Simulation summary

With PBEsol ΔSCF on r²SCAN+rVV10 geometries, we obtain for a Cl atom (bonded to 2 Al of the surface) of reacted Si2Cl6 (split into Cl4Si2 (on Al and N) and 2 × Cl (on Al)) on AlN(101̄0) (clean surface) (surface coverage 1.08 nm⁻²) (remark: its lab check passed, but had no case like this; other products may be lower) a core-level Cl 2p3/2 binding energy (from the vacuum level of the adsorbate-free surface, calibrated to one measured line) of 204.47 eV.

Calculations on a Cl atom (bonded to Ga, and to Ti of the surface) of intact adsorbed GaCl3 on bare TiN(100) (coverage 0.86 per nm²) with r²SCAN ΔSCF on r²SCAN+rVV10 geometries (remark: its lab check passed, but had no case like this; partly dissociated, with a bond stretched by over 18%; at best metastable, as a reacted form is lower) yield a core-level Cl 2p3/2 binding energy (from the Fermi level, calibrated to one measured line) of 198.48 eV.

With RPBE ΔSCF on r²SCAN+rVV10 geometries, we obtain for a Cl atom (in Cl4W; bonded to W; one of 3 alike) of the adsorbed product of the step WCl5 → WCl4* + Cl* on bare Pt(111) (coverage 0.94 per nm²) (remark: its lab check passed, but had no case like this; the program warned about the relaxation's electronic state; the product may have lower forms) a core-level Cl 2p3/2 binding energy (from the Fermi level, calibrated to one measured line) of 198.10 eV.

Calculations on a Cl atom (bonded to 3 Co of the surface; one of 4 alike) of reacted GeCl4 (split into Ge (on Co) and 4 × Cl (on Co)) on uncovered (0001) face of cobalt (surface coverage 1.19 nm⁻²) with r²SCAN ΔSCF on r²SCAN+rVV10 geometries (remark: its lab check passed, but had no case like this; other products may be lower) yield a core-level Cl 2p3/2 binding energy (from the Fermi level, calibrated to one measured line) of 198.63 eV.

Calculations on a Cl atom (bonded to Al, and to Zr of the surface; accepting an H bond from O) of intact adsorbed AlCl3 on hydroxylated m-ZrO₂(1̄11) slab with 4.5 bridge-bonded OH per nm² of surface (surface coverage 0.75 nm⁻²) with PBEsol ΔSCF on r²SCAN+rVV10 geometries (remark: its lab check passed, but had no case like this; a bond of the surface opens) yield a core-level Cl 2p3/2 binding energy (from the vacuum level of the adsorbate-free surface, calibrated to one measured line) of 203.88 eV.

With PBEsol ΔSCF on r²SCAN+rVV10 geometries, we obtain for a Cl atom (in ClMoO2; bonded to Mo) of reacted MoO2Cl2 (split into ClMoO2 (on Si) and Cl (on Si)) on bare Si(100) slab with p(2×2) dimer buckling (surface coverage 0.85 nm⁻²) (remark: its lab check passed, but had no case like this; other products may be lower) a core-level Cl 2p3/2 binding energy (from the vacuum level of the adsorbate-free surface, calibrated to one measured line) of 203.84 eV.

With PBEsol ΔSCF on r²SCAN+rVV10 geometries, we obtain for a Cl atom (bonded to W, and to Cu of the surface; one of 2 alike) of intact adsorbed WCl5 on uncovered (111) face of copper (surface coverage 1.14 nm⁻²) (remark: its lab check passed, but had no case like this; may be in another magnetic state) a core-level Cl 2p3/2 binding energy (from the Fermi level, calibrated to one measured line) of 198.36 eV.

Calculations on a Cl atom (in Cl3Si; bonded to Si; one of 2 alike) of reacted SiCl4 (split into Cl3Si (on Hf and O) and Cl (on Hf)) on pristine monoclinic HfO₂(001) (surface coverage 0.95 nm⁻²) with r²SCAN ΔSCF on r²SCAN+rVV10 geometries (remark: its lab check passed, but had no case like this; the surface is metastable, as it has a lower form; includes a rearrangement of the slab; other products may be lower) yield a core-level Cl 2p3/2 binding energy (from the vacuum level of the adsorbate-free surface, calibrated to one measured line) of 206.03 eV.

With RPBE ΔSCF on r²SCAN+rVV10 geometries, we obtain for a Cl atom (bonded to 3 Mo of the surface) of reacted ClF3 (split into Cl (on Mo) and 3 × F (on Mo)) on O(2×1)/Mo(110) with threefold-hollow adsorption at θ_O = 0.5 (surface coverage 0.89 nm⁻²) (remark: its lab check passed, but had no case like this; other products may be lower) a core-level Cl 2p3/2 binding energy (from the Fermi level, calibrated to one measured line) of 198.77 eV.

With PBEsol ΔSCF on r²SCAN+rVV10 geometries, we obtain for a Cl atom (bonded to Zr, and to Ga of the surface; one of 4 alike) of intact adsorbed ZrCl4 on GaN(101̄0) (clean surface) (surface coverage 1.01 nm⁻²) (remark: its lab check passed, but had no case like this) a core-level Cl 2p3/2 binding energy (from the vacuum level of the adsorbate-free surface, calibrated to one measured line) of 204.12 eV.

Calculations on a Cl atom (in Cl3Ti; bonded to Ti, and to Ti of the surface; one of 2 alike) of the adsorbed product of the step TiCl4 → TiCl3* + Cl* on clean rutile TiO₂(110) surface (surface coverage 0.87 nm⁻²) with r²SCAN ΔSCF on r²SCAN+rVV10 geometries (remark: its lab check passed, but had no case like this; the product may have lower forms) yield a core-level Cl 2p3/2 binding energy (from the vacuum level of the adsorbate-free surface, calibrated to one measured line) of 204.07 eV.

With PBEsol ΔSCF on r²SCAN+rVV10 geometries, we obtain for a Cl atom (in a molecule with no bond to the surface; bonded to Hf; one of 2 alike) of intact adsorbed HfCp2Cl2 on β-Si₃N₄(0001) (6.0 NH₂/nm², 6.0 NH/nm²) (surface coverage 0.67 nm⁻²) (remark: its lab check passed, but had no case like this) a core-level Cl 2p3/2 binding energy (from the vacuum level of the adsorbate-free surface, calibrated to one measured line) of 203.18 eV.

With RPBE ΔSCF on r²SCAN+rVV10 geometries, we obtain for a Cl atom (bonded to Si, and to Ir of the surface) of intact adsorbed SiH3Cl on Ir(111), with a quarter layer of O in fcc hollows (2×2) (coverage 0.98 per nm²) (remark: its lab check passed, but had no case like this; at best metastable, as a reacted form is lower) a core-level Cl 2p3/2 binding energy (from the Fermi level, calibrated to one measured line) of 199.65 eV.

With PBEsol ΔSCF on r²SCAN+rVV10 geometries, we obtain for a Cl atom (bonded to Al of the surface) of reacted SiH2Cl2 (split into ClH2Si (on O) and Cl (on Al)) on bare amorphous Al2O3 (coverage 0.90 per nm²) (remark: its lab check passed, but had no case like this; one small patch, and a learned potential made the glass; other products may be lower) a core-level Cl 2p3/2 binding energy (from the vacuum level of the adsorbate-free surface, calibrated to one measured line) of 204.35 eV.

With RPBE ΔSCF on r²SCAN+rVV10 geometries, we obtain for a Cl atom (in Cl4Mo; bonded to Mo, and to 2 Ni of the surface; one of 2 alike) of the adsorbed product of the step MoCl5 → MoCl4* + Cl* on uncovered (111) face of nickel (surface coverage 1.20 nm⁻²) (remark: its lab check passed, but had no case like this; the product may have lower forms) a core-level Cl 2p3/2 binding energy (from the Fermi level, calibrated to one measured line) of 198.55 eV.

Calculations on a Cl atom (bonded to In of the surface) of reacted HCl (split into Cl (on In) and H (on As)) on In₀.₅Ga₀.₅As(110) (clean surface) (surface coverage 0.69 nm⁻²) with HSE06 ΔSCF on r²SCAN+rVV10 geometries (remark: its lab check passed, but had no case like this; the alloy is an ordered stand-in; other products may be lower) yield a core-level Cl 2p3/2 binding energy (from the vacuum level of the adsorbate-free surface, calibrated to one measured line) of 202.30 eV.

With r²SCAN ΔSCF on r²SCAN+rVV10 geometries, we obtain for a Cl atom (bonded to 3 W of the surface) of the adsorbed product of the step TiCl4 → TiCl3* + Cl* on uncovered (110) face of tungsten (surface coverage 0.88 nm⁻²) (remark: its lab check passed, but had no case like this; the product may have lower forms) a core-level Cl 2p3/2 binding energy (from the Fermi level, calibrated to one measured line) of 199.57 eV.

With PBEsol ΔSCF on r²SCAN+rVV10 geometries, we obtain for a Cl atom (in Cl2HSi; bonded to Si; Cl-Si 2.11 Å) of reacted SiHCl3 (split into Cl2HSi (on O) and Cl (on Zn)) on hydroxylated w-ZnO(0001) with a bridging OH coverage of 5.6 nm⁻² (surface coverage 0.92 nm⁻²) (remark: its lab check passed, but had no case like this; the slab has an unscreened polarization field; the slab's own field lowers the top's lines by roughly 0.2 eV against the substrate's; other products may be lower) a core-level Cl 2p3/2 binding energy (from the vacuum level of the adsorbate-free surface, calibrated to one measured line) of 203.29 eV.

Calculations on an added Cl atom (bonded to 1 Zn at 2.36 Å and 1 Al at 2.49 Å with an angle of 141°; 0.5 Å into the amorphous InGaZnO4 from the interface) at an O vacancy with added 2 Cl (charge +2; 1.2 Å into the amorphous InGaZnO4 from the interface) in a stack of amorphous Al₂O₃ film on amorphous InGaZnO₄ with r²SCAN ΔSCF on HSE06 geometries (remark: atoms' shifts narrowly missed their lab check; one small model of the interface; includes a wider rearrangement of the stack) yield a core-level Cl 2p3/2 binding energy (from the valence band maximum of amorphous InGaZnO4, calibrated to one measured line) of 197.27 eV.

With PBEsol ΔSCF on r²SCAN+rVV10 geometries, we obtain for a Cl atom (in Cl2Mo; bonded to Mo; Cl-Mo 2.27 Å) of the adsorbed product of the step O-H* + (O)2MoCl3* → (O)3MoCl2* + HCl (earlier: MoCl5 binds at O-H and loses Cl as HCl, then the grafted group loses Cl as HCl to another O-H) on amorphous SiO₂ with a surface OH density of 4.1 nm⁻² (surface coverage 0.69 nm⁻²) (remark: its lab check passed, but had no case like this; one small patch, and a learned potential made the glass; the surface is metastable, as it has a lower form; the product may have lower forms) a core-level Cl 2p3/2 binding energy (from the vacuum level of the adsorbate-free surface, calibrated to one measured line) of 204.78 eV.

Calculations on a Cl atom (in Cl5Si2; bonded to Si; one of 5 alike) of the adsorbed product of the step Si-H* + Si2Cl6 → Si-Si(SiCl3)Cl2* + HCl (SiCl3 = trichlorosilyl) on Si0.5Ge0.5(100)-(2×1), with one H on each dimer atom (coverage 0.82 per nm²) with r²SCAN ΔSCF on r²SCAN+rVV10 geometries (remark: its lab check passed, but had no case like this; one random arrangement of the alloy; the product may have lower forms) yield a core-level Cl 2p3/2 binding energy (from the vacuum level of the adsorbate-free surface, calibrated to one measured line) of 204.90 eV.